We ran r²SCAN on SrLaF5 (C2/c) and found that its theoretical density is 5.057 g/cm3, its average nearest-neighbor distance ⟨dNN⟩ is 2.423 Å, its cell parameter a is 4.399 Å, its lattice parameter b is 16.31 Å, its c-axis length is 5.894 Å and its cell angle beta (conventional cell) is 92.76 degrees.